Simulation summary

[r²SCAN+U] CuPdO3 in #2: magnetic moment = 0.0 μB per atom
[r2SCAN] Fe4CoNi5 in #83: magnetic moment = 1.7 μB per atom
[r2SCAN] Sr3Sn2O7 in #36: magnetic moment = 0.0 μB per atom
[r2SCAN] CaLa5In2 in #139 (remark: the magnetic order is undecided): magnetic moment = 0.0 μB per atom
[r²SCAN+U] Cs2CoO3 in #63: magnetic moment = 0.0 μB per atom
[r2SCAN] Li in #229: magnetic moment = 0.0 μB per atom
[r²SCAN+rVV10] Y3BiMgSe3 in #221: magnetic moment = 0.0 μB per atom
[r²SCAN+rVV10] Nb2Ru4CdSn in #141: magnetic moment = 0.0 μB per atom